formula, symmetry, theory, result
NaAlAs2O7, P21/c, r²SCAN, elastic constant (C44) 65.9 GPa; elastic constant (C55) 45.2 GPa; elastic constant (C66) 49.7 GPa; elastic constant (C15) 15.5 GPa; elastic constant (C25) 16.7 GPa; elastic constant (C35) 14.0 GPa
La3Pd4Si2, "C2/m, #12", r²SCAN, elastic constant (C44) 32.3 GPa; elastic constant (C55) 23.7 GPa; elastic constant (C66) 14.9 GPa; elastic constant (C15) -7.5 GPa; elastic constant (C25) -15.2 GPa; elastic constant (C35) 5.1 GPa
Sr2GaGeN, "P21/m, #11", r²SCAN, elastic constant (C46) 4.0 GPa
K2Sc2NpSe6, C2/m, r2SCAN+rVV10, elastic constant (C44) 18.4 GPa; elastic constant (C55) 17.2 GPa; elastic constant (C66) 28.6 GPa; elastic constant (C15) -6.5 GPa; elastic constant (C25) 8.0 GPa; elastic constant (C35) 0.4 GPa
C12H10MnN4O10, C2/c, r2SCAN+rVV10, elastic constant (C46) -3.0 GPa
Cu2HgSiS4, "Pmn21, #31", r²SCAN, elastic constant (C44) 26.2 GPa; elastic constant (C55) 26.8 GPa; elastic constant (C66) 27.2 GPa
Y4PtPSe2, P2/m, r²SCAN, elastic constant (C46) 16.8 GPa
CaPt4Bi12, "Im-3, #204", r2SCAN+rVV10, elastic constant (C11) 118 GPa; elastic constant (C12) 55.7 GPa; elastic constant (C44) 12.3 GPa
ScHfPt4Si2, "Amm2, #38", r²SCAN, elastic constant (C11) 426 GPa; elastic constant (C12) 153 GPa; elastic constant (C13) 110 GPa; elastic constant (C22) 292 GPa; elastic constant (C23) 164 GPa; elastic constant (C33) 298 GPa
Mn2IrS6, "P-1, #2", r2SCAN+rVV10, elastic constant (C11) 164 GPa; elastic constant (C12) 19.0 GPa; elastic constant (C13) 28.6 GPa; elastic constant (C22) 47.4 GPa; elastic constant (C23) 39.4 GPa; elastic constant (C33) 84.3 GPa
Hg2Mo2O7, "P-1, #2", r²SCAN, elastic constant (C24) -7.7 GPa; elastic constant (C25) -6.3 GPa; elastic constant (C26) 12.7 GPa; elastic constant (C34) -5.6 GPa; elastic constant (C35) 39.1 GPa; elastic constant (C36) -2.4 GPa
Ba2Se3, "C2/m, #12", r2SCAN+rVV10, elastic constant (C44) 14.1 GPa; elastic constant (C55) 10.8 GPa; elastic constant (C66) 8.4 GPa; elastic constant (C15) -2.0 GPa; elastic constant (C25) -4.8 GPa; elastic constant (C35) -3.5 GPa